formula	space group	system	method	remark	result
monoclinic ZrO2	P21/c	C on O's site, on the O site with 3 Zr neighbours at a mean 2.09 Å, net spin 2 μB at charge +2 and 1 μB at charge +1, in a metastable form at charge +2	DD-r2SCAN	one charge is never the lowest (negative U)	transition level above valence band (+2/+1) 3.18 eV; transition level below conduction band (+2/+1) 2.83 eV
rutile SnO2	P42/mnm	Nb on Sn's site next to Zn on Sn's site, in its lowest form at each charge	DD-r2SCAN	not checked against measurements	transition level above valence band (0/-1) 1.55 eV; pressure coefficient of the transition level's height above the valence band (0/-1) -3 meV/GPa; pressure coefficient of the transition level's depth below the conduction band (0/-1) 57 meV/GPa
BN	F-43m	Mg on B's site next to a vacancy of N, in its lowest form at each charge	DFT-r2SCAN	not checked against measurements	transition level above valence band (+1/0) 0.52 eV; pressure coefficient of the transition level's height above the valence band (+1/0) -11 meV/GPa; pressure coefficient of the transition level's depth below the conduction band (+1/0) 15 meV/GPa
3C-SiC	F-43m	O on C's site next to a vacancy of Si, in its lowest form at each charge	DD-r2SCAN	the spin is unsure; not checked against measurements	transition level above valence band (+1/0) 1.34 eV; pressure coefficient of the transition level's height above the valence band (+1/0) -9 meV/GPa; pressure coefficient of the transition level's depth below the conduction band (+1/0) 7 meV/GPa
ordered Hf0.5Zr0.5O2	Pc	substitutional carbon on the oxygen site, O site, 2 Hf + 2 Zr neighbours at a mean 2.19 Å, net moment 1 μB at charge +5 and 0 μB at charge +4	DFT-HSE06	it has rearranged away from the named sites; one charge is never the lowest (negative U); an unsure charge correction; a lower structure may be missing	transition level above valence band (+5/+4) 1.78 eV; transition level below conduction band (+5/+4) 3.84 eV
CuAu-type In0.5Ga0.5As	-	substitutional palladium on the gallium site, net magnetization 0 μB (q = +1), 1 μB (q = 0)	DFT-r2SCAN	this method missed its lab check	transition level above valence band (+1/0) 0.04 eV; transition level below conduction band (+1/0) 0.26 eV
ferroelectric lithium tantalate	-	chlorine at an interstitial site	DFT-HSE06	a lower state may be missing; the guest may have taken a host atom's site; an unsure finite-size correction; the host's gap is unsure; this method missed its lab check	transition level above valence band (+5/+3) 1.33 eV; transition level below conduction band (+5/+3) 4.09 eV
ordered PbZr0.5Ti0.5O3	R3m	chromium at an interstitial site	r2SCAN with HSE06 band edges	a lower state may be missing; less sure for a partly filled d or f shell; the host's gap is unsure	transition level above valence band (+2/+1) 3.21 eV; transition level below conduction band (+2/+1) 0.67 eV
cubic yttrium oxide	-	substitutional hafnium on the yttrium site, 6-fold O-coordinated Y site, mean distance 2.28 Å, total magnetic moment 1 μB for q = 0 and 0 μB for q = -1, metastable configuration for q = 0	DD-r2SCAN	-	transition level above valence band (0/-1) 6.17 eV; transition level below conduction band (0/-1) 0.65 eV
an extra Ca atom in amorphous Si2N2O	-	mean over cells' lowest sites	PBEsol on r2SCAN geometries	not checked against measurements; a learned potential made the glass; the guest binds to a flaw of the glass in some cells; a charge between them is left out, as it didn't stay on the guest	transition level above valence band (+2/0) 1.23 eV
rhombohedral BaTiO3	R3m	S on O's site	DD-RSH-CAM	-	transition level above valence band (+4/+2) 2.06 eV; transition level below conduction band (+4/+2) 3.13 eV; transition level above valence band (+2/0) 2.17 eV; transition level below conduction band (+2/0) 3.02 eV
zinc-blende GaP	F-43m	Bi on Ga's site	G0W0@r2SCAN + r2SCAN relaxation energies	spin-orbit coupling matters here, and is left out; not converged with the cell's size; not checked against measurements	transition level above valence band (+2/+1) 0.48 eV; transition level above valence band (+1/0) 1.09 eV
Bi3SbTe6	R-3m	tantalum at an interstitial site, atomically ordered alloy	r2SCAN+rVV10 with HSE06 band edges	a charge may not be stable; a lower state may be missing; spin-orbit coupling matters here, and is left out; less sure for a partly filled d or f shell; this method missed its lab check	transition level above valence band (+3/+2) 0.41 eV; transition level below conduction band (+3/+2) 0.29 eV; transition level above valence band (+2/+1) 0.41 eV; transition level below conduction band (+2/+1) 0.29 eV
alpha-calcium fluoride	-	palladium at an interstitial site	DFT-HSE06	a lower state may be missing; less sure for a partly filled d or f shell; the carriers may be the host's own; a charge may not be stable; the host's gap may be too narrow; this method missed its lab check	transition level above valence band (+3/+2) 0.79 eV; transition level below conduction band (+3/+2) 8.66 eV
silicon carbodiimide nitride (Si2CN4)	Aea2	substitutional tantalum on the silicon site	G0W0@r2SCAN + r2SCAN relaxation energies	spin-orbit coupling matters here, and is left out; less sure for a partly filled d or f shell; a charge may not be stable; an unsure finite-size correction; the carriers may be the host's own; the host's gap may be too narrow; not converged with the cell's size; not checked against measurements	transition level above valence band (-2/-3) 6.43 eV
alpha-alumina	R-3c	substitutional rhenium on the aluminum site, energetically preferred configuration in each charge state	DFT-r2SCAN	not checked against measurements	transition level above valence band (0/-1) 5.29 eV; pressure coefficient of the transition level's height above the valence band (0/-1) 9 meV/GPa; pressure coefficient of the transition level's depth below the conduction band (0/-1) 40 meV/GPa
wurtzite GaN	P63mc	As on N's site next to Mn on Ga's site, in its lowest form at each charge	DD-r2SCAN	not checked against measurements	transition level above valence band (+1/0) 1.32 eV; pressure coefficient of the transition level's height above the valence band (+1/0) 10 meV/GPa; pressure coefficient of the transition level's depth below the conduction band (+1/0) 28 meV/GPa
rhombohedral perovskite lanthanum aluminate	-	substitutional manganese on the aluminum site, net magnetization 4 μB (q = 0), 5 μB (q = -1)	HISS	this method missed its lab check	transition level above valence band (0/-1) 3.94 eV; transition level below conduction band (0/-1) 2.22 eV
gallium arsenide (GaAs)	-	copper–tin defect pair (Cu_Ga–Sn_Ga), energetically preferred configuration in each charge state	DD-r2SCAN	-	transition level above valence band (0/-1) 0.33 eV; pressure coefficient of the transition level's height above the valence band (0/-1) 1 meV/GPa; pressure coefficient of the transition level's depth below the conduction band (0/-1) 113 meV/GPa
zinc oxide (ZnO)	-	indium–vacancy defect pair (In_Zn–V_O), net magnetization 1 μB (q = +2), 0 μB (q = +1)	DFT-HSE06	one charge is never the lowest (negative U); the pair isn't bound at some charges	transition level above valence band (+2/+1) 0.52 eV; transition level below conduction band (+2/+1) 2.02 eV
wurtzite cadmium selenide	-	substitutional niobium on the cadmium site	DFT-HSE06	spin-orbit coupling matters here, and is left out; less sure for a partly filled d or f shell; a charge may not be stable	transition level above valence band (+3/+2) 0.22 eV; transition level below conduction band (+3/+2) 1.36 eV
alpha-silicon nitride	P31c	manganese at an interstitial site	r2SCAN with HSE06 band edges	a lower state may be missing; less sure for a partly filled d or f shell; the host's gap may be too narrow	transition level above valence band (0/-3) 5.14 eV; transition level below conduction band (0/-3) 0.99 eV
baddeleyite-type hafnium oxide	-	substitutional rhenium on the hafnium site	DD-RSH-CAM	spin-orbit coupling matters here, and is left out; less sure for a partly filled d or f shell	transition level above valence band (-1/-4) 5.88 eV; transition level below conduction band (-1/-4) 0.97 eV
3R-molybdenum disulfide	R3m	substitutional bromine on the sulfur site, at the 3a Wyckoff position with 3 Mo nearest neighbours, average distance 2.40 Å	DD-RSH-CAM	a charge may not be stable; this method missed its lab check	transition level above valence band (0/-1) 1.22 eV; transition level below conduction band (0/-1) 0.10 eV
zircon (ZrSiO4)	-	magnesium at an interstitial site	DD-RSH-CAM	the carriers may be the host's own; a lower state may be missing; this method missed its lab check	transition level above valence band (+2/+1) 6.16 eV; transition level below conduction band (+2/+1) 1.84 eV; transition level above valence band (+1/0) 6.70 eV; transition level below conduction band (+1/0) 1.30 eV
CH on Se's site in free-standing monolayer PdSe2 (pentagonal)	-	-	rev-vdW-DF2	such values missed their lab check	transition level above valence band (+1/0) -0.29 eV; transition level below conduction band (+1/0) 1.68 eV; transition level relative to the vacuum level (+1/0) -5.88 eV; transition level above valence band (0/-1) 0.59 eV; transition level below conduction band (0/-1) 0.80 eV; transition level relative to the vacuum level (0/-1) -5.01 eV
MgZn3Se4	P-43m	interstitial P, an ordered alloy	G0W0@r2SCAN + r2SCAN relaxation energies	a lower state may be missing; the guest may have taken a host atom's site; a charge may not be stable; an unsure finite-size correction; the host's gap may be too narrow; not converged with the cell's size; not checked against measurements	transition level above valence band (+3/+1) 0.43 eV
magnesium oxide (MgO)	-	substitutional niobium on the magnesium site, net magnetization 2 μB (q = +1), 3 μB (q = 0)	DD-r2SCAN	-	transition level above valence band (+1/0) 5.68 eV; transition level below conduction band (+1/0) 2.95 eV
Ga3AlP4	P-43m	Ir on Al's site, an ordered alloy	DD-RSH-CAM	spin-orbit coupling matters here, and is left out; less sure for a partly filled d or f shell; a charge may not be stable; a lower state may be missing	transition level above valence band (+2/+1) 0.30 eV; transition level below conduction band (+2/+1) 2.08 eV
IGZO (InGaZnO4)	P2/m	tin–vacancy defect pair (Sn_Ga–V_Ga), cation-ordered structure, total magnetic moment 1 μB for q = -1 and 0 μB for q = -2	DFT-HSE06	one charge is never the lowest (negative U)	transition level above valence band (-1/-2) 1.30 eV; transition level below conduction band (-1/-2) 1.72 eV
cristobalite-like germanium diselenide	I-42d	substitutional vanadium on the germanium site	DFT-HSE06	less sure for a partly filled d or f shell; a charge may not be stable; the host's gap may be too narrow; this method missed its lab check	transition level above valence band (+1/0) 0.06 eV
silicon (Si)	-	gallium–iron defect pair (Ga_Si–Fe_i), energetically preferred configuration in each charge state	DFT-r2SCAN	-	transition level above valence band (+1/0) 0.03 eV; pressure coefficient of the transition level's height above the valence band (+1/0) -10 meV/GPa; pressure coefficient of the transition level's depth below the conduction band (+1/0) -7 meV/GPa